At the RPBE ΔSCF on r²SCAN+rVV10 geometries level, a surface Mo atom (bonded to 10 Mo, and to Cl of the adsorbate; level with the adsorbate-free surface's top heavy atom; one of 6 alike) beside reacted SiHCl3 (split into SiH (on Mo) and 3 × Cl (on Mo)) on pristine Mo(110) (0.89 nm⁻² coverage) (remark: its lab check passed, but had no case like this; other products may be lower) shows a Mo 3d5/2 core-level binding energy (CLBE, Fermi-level reference, aligned to one measured peak) of 227.71 eV and a Mo 3d5/2 core-level shift with respect to the substrate line of -0.19 eV.